Crystal; Space group; System; Theory; Result
pyrite-type SiN2; -; -1% [111] uniaxial strain; r2SCAN; atomic volume 7 Å³ per atom
Ca2LaO3; P-3m1, No. 164; -; PBEsol+SOC; density of electronic states g(E) within roughly 0.2 eV on either side of the Fermi level 0.213 states/eV per atom
NaTlS; P3m1, No. 156; -; LDA; ΔH_f -0.7 eV per atom
TaPd2Ni; P4/mmm, No. 123; under biaxial strain of -2.4% in the (001) plane; HSE06; calculated E_gap 0.0 eV